{"formula": "Tl3TaO4", "sg": "I-43m", "xc": "r2SCAN with spin-orbit coupling", "valley splitting at the valence band maximum (r2SCAN) [meV]": 4}
{"formula": "TlPb", "sg": "P6_3/mmc", "case": "spin-orbit: if heavy", "xc": "Eliashberg theory (on r2SCAN's linear response, with PBEsol's spin-orbit correction)", "isotropic Eliashberg Tc [K]": 7.1, "Tc (anisotropic Eliashberg, r2SCAN, any SOC correction included) [K]": 7.3, "ω_log (r2SCAN, with any SOC correction) [meV]": 4.0, "Sommerfeld coefficient γ (r2SCAN, SOC-corrected where applicable) [mJ/(mol K²)]": 7.72, "clean-limit λL (r2SCAN, SOC-corrected where applicable) [nm]": 56, "r2SCAN superconducting coherence length in the clean limit, including any spin-orbit correction [nm]": 42}
{"formula": "Rb2MgSnTe4", "sg": "I-42m", "xc": "hybrid DFT (HSE06)", "calculated direct band gap [eV]": 1.97}
{"formula": "BiGa2O4", "sg": "I4_1/amd", "xc": "DFT (r2SCAN)", "bulk modulus K [GPa]": 94}